DFT results

- Co2NiPtCu6 (space group Pm): r2SCAN+rVV10 (remark: doubtful: it includes the strain energy of another functional's geometry) mixing energy relative to CoNiCu3 and CoPtCu3 in the R3m structure -22.64 meV/atom
- In4AlAs4Sb (space group I-4m2), neutral Al-on-As antisite (next to 4 In), 30-atom cell, from the pure elements: DFT-PBEsol defect formation enthalpy ΔH_f 2.21 eV
- Sr4MoVO8 (space group Cmmm), neutral O vacancy (next to 1 Mo), 28-atom cell: DFT (r2SCAN) maximum change in position of a host atom 0.098 Å
- Cs2MnCl6 (space group Fm-3m, No. 225), neutral Cl vacancy, supercell size: 36 atoms: DFT-PBEsol total spin moment per cell 13 μB, largest on-site spin moment 3.457 μB
- Y8Ge3Se5 (space group R-3m, No. 166): PET-OMat-S (machine-learned potential) K_0 68 GPa
- La2Ag4ZnGa3 (space group P-4m2), neutral Ga vacancy (4-fold site), 30-atom cell: DFT (r2SCAN) mean outward relaxation of the nearest neighbours around the defect -0.243 Å, maximum change in position of a host atom 0.301 Å
- Cd6S4SeTe (space group R3, No. 146), neutral Cd vacancy (next to 4 S), supercell size: 24 atoms: DSH (remark: doubtful) total spin moment per cell 0.250 μB, largest on-site spin moment 0.099 μB
- NbRh3 (space group Pm-3m), Si substituting for Rh, 16.7% Si: WC electronic density of states near the Fermi level (within about 0.4 eV) 0.827 states/eV per atom
- CTa2, (11-20) thin film, approx. thickness 8 Å, Cr instead of the outermost Ta: DFT (LDA) magnetic moment 0.30 μ_B/atom
- Ta2Mo2Se5Te3 (space group P3m1), neutral Se vacancy (site 2 of 5), 36-atom cell, from the pure elements: mBEEF (remark: doubtful: it includes the strain energy of another functional's geometry) defect formation enthalpy ΔH_f 2.90 eV
- Hf2ZrNi (space group P4/mmm, No. 123): HSEsol electronic density of states near the Fermi level (within about 0.4 eV) 0.725 states/eV per atom
- ordered In0.4Ga0.6P (space group I-4m2, No. 119), (100) slab, film 7.9 angstroms in thickness: optB88-vdW ionization energy 5.43 eV